Simulation summary

Within LDA, a 2D sheet of NbWTe2S2 (remark: doubtful) is found to have a density of states within about 0.4 eV of the Fermi level of 0.504 states/eV per atom.

Within LDA, a neutral S interstitial in TiMoS4 in P-6m2 (24-atom cell) is found to have a density of states within about 0.4 eV of the Fermi level of 0.225 states/eV per atom.